{"formula": "amorphous gallium-zinc oxide (2:1 Ga:Zn)", "case": "O vacancy holding one H (charge 0; with one electron trapped on metals)", "xc": "LAK on r²SCAN geometries", "remark": "not checked against measurements; a learned potential made the glass; such forms are almost never the stable ones; some sites may ionize in a larger cell; some sites aren't minima in HSE06", "standard deviation of the whole ESR pattern from In, Ga and H hyperfine splittings (mean over 26 sites) [mT]": 106.6, "standard deviation of the whole ESR pattern from In, Ga and H hyperfine splittings (lowest of 26 sites) [mT]": 42.3, "standard deviation of the whole ESR pattern from In, Ga and H hyperfine splittings (highest of 26 sites) [mT]": 171.8, "scatter (1σ) of the standard deviation of the whole ESR pattern from In, Ga and H hyperfine splittings (over 26 sites) [mT]": 36.4}
{"formula": "amorphous indium-zinc oxide (1:3 In:Zn)", "case": "O vacancy holding one H (charge 0; with one electron trapped on metals)", "xc": "r²SCAN", "remark": "not checked against measurements; a learned potential made the glass; such forms are almost never the stable ones; most sites may ionize in a larger cell; some sites aren't minima in HSE06", "standard deviation of the whole ESR pattern from In, Ga and H hyperfine splittings (mean over 4 sites) [mT]": 166.4, "standard deviation of the whole ESR pattern from In, Ga and H hyperfine splittings (lowest of 4 sites) [mT]": 16.9, "standard deviation of the whole ESR pattern from In, Ga and H hyperfine splittings (highest of 4 sites) [mT]": 450.2, "scatter (1σ) of the standard deviation of the whole ESR pattern from In, Ga and H hyperfine splittings (over 4 sites) [mT]": 193.2}